Compound & System & Functional & Remark & Core-level O 1s binding-energy shift (relative to O bonded to C in gaseous Hhfac) [eV] \\
\hline
bare non-crystalline InGaZnO$_{4}$ & O atom (bonded to C, and to Zn of the surface; accepting an H bond from O) of intact adsorbed hexafluoroacetylacetone (enol), θ = 0.86 nm⁻² & HSE06 ΔSCF on r2SCAN+rVV10 geometries & not checked against measurements; one small patch, and a learned potential made the glass; at best metastable, as a reacted form is lower; a bond of the surface opens & -0.90 \\